Calculated properties

PBEsol on r2SCAN geometries run on tetragonal Al₃Nb [I4/mmm], vacancy-mediated vanadium diffusion, substitutional on the Al site, paired with V_Al finished: magnetic moment of V (at the transition state) = 0 μB
DFT (r2SCAN) run on Ti2AlC [P63/mmc], interstitial V finished: magnetic moment of V = 2.06 μB, relaxation volume = 11.7 Å³, shortest V-Al distance = 2.39 Å, shortest V-Ti distance = 2.61 Å